1. gaseous InBr3(OMe2), name: tribromo(dimethyl ether)indium: binary-encounter-Bethe (BEB) theory on Hartree-Fock orbitals with an ωB97M-V threshold (remark: not checked against measurements) total electron-impact ionization cross section at 12 eV 1.13 Å², total electron-impact ionization cross section at 15 eV 4.29 Å², total electron-impact ionization cross section at 20 eV 9.36 Å², total electron-impact ionization cross section at 30 eV 16.0 Å², total electron-impact ionization cross section at 50 eV 21.2 Å², total electron-impact ionization cross section at 70 eV 22.1 Å²
2. amorphous indium gallium zinc oxide with an atomic ratio of In:Ga:Zn = 1:3:6, Zn atom (bonded to 4 O; 3.54 Å from the defect) at an O vacancy holding two H (charge 0; as two H on metals; the missing O was bonded to 1 Ga and 3 Zn; nearest metals Ga at 1.9 Å, Zn at 2.0 Å, Zn at 2.0 Å, Zn at 2.3 Å and Ga at 3.4 Å): r2SCAN (remark: such values missed their lab check; a learned potential made the glass) ⁶⁷Zn quadrupole coupling constant (C_Q) 19.3 MHz, EFG asymmetry parameter η 0.81
3. 180° domain wall of (110) orientation in HfO₂ in its polar orthorhombic Pca2_1 structure, a twin that exchanges a and b, by the operation (b,a,-c): HSE06 on r2SCAN+rVV10 geometries (remark: not checked against measurements) theoretical band gap (of a single domain, on the supercell's k-mesh) 6.13 eV, theoretical band gap (with the walls, on the supercell's k-mesh) 5.76 eV, VBM shift relative to a single domain 0.21 eV, ΔEc relative to a single domain -0.16 eV
4. amorphous indium gallium zinc oxide with an atomic ratio of In:Ga:Zn = 4:2:3, O atom (of a hydroxyl; neighbours Ga at 1.95 Å (which has 4 O), Zn at 2.02 Å (4 O), Zn at 2.25 Å (5 O); H at 0.979 Å; 0.98 Å from the defect) at interstitial H (charge -1; as a hydroxyl; nearest metals Ga at 2.3 Å, Zn at 2.5 Å, Zn at 2.5 Å, Zn at 2.5 Å and Ga at 2.6 Å): LAK ΔSCF on r2SCAN geometries (remark: a learned potential made the glass; it may ionize in a larger cell; metals trap two of the electrons, and in HSE06 such forms are almost never as stable as charge +1; without the cell's charged background, about 0.2 eV higher per unit of positive charge) O 1s BE shift vs. mean O BE of the defect-free film 2.00 eV
5. RuAl in Pm-3m, randomly placed Cu atoms on Ru sites, 11.8 per 100 lattice sites, or 24% of the Ru sites: r2SCAN on PBEsol geometries approximate Ru share of the projected DOS at the Fermi level 90 %, approximate Al share of the projected DOS at the Fermi level 2 %, approximate Cu share of the projected DOS at the Fermi level 8 %
6. perovskite CaTiO3 with 1 Y for Ti and 1 interstitial H in 8 formula units, lowest arrangement found, stress-free, space group P1, pseudocubic axes a ≤ b ≤ c: r2SCAN+rVV10 (remark: not checked against measurements) a 3.843 angstrom, unit cell parameter b 3.877 angstrom, cell parameter along the c axis 3.895 angstrom, V/Z 57.99 Å³, mean octahedron–anion–octahedron bond angle 150.3 degrees, maximum lattice angle deviation from 90° 1.7 degrees
7. reaction NiCp2* → Ni(cyclo[CCHCHCHCH])(Cp)* + H* on Ni/Si-terminated NiSi(111) precovered with 2.6 H per nm², simulation cell of 1.54 nm² in the surface plane: rev-vdW-DF2 (remark: this method missed its lab check on clean surfaces' barriers) energy barrier for the surface reaction from the adsorbed initial state 1.04 eV, transition-state energy relative to that on the clean surface, both referenced to the gas phase 0.43 eV
8. the gas-phase dissociative ionization e⁻ + AlMe3(PH3) → AlMe2(PH3)⁺ + CH3 + 2 e⁻: CCSD(T)//ωB97X-D3(BJ) (remark: not checked against measurements) reaction threshold energy from thermochemistry at 0 K 8.78 eV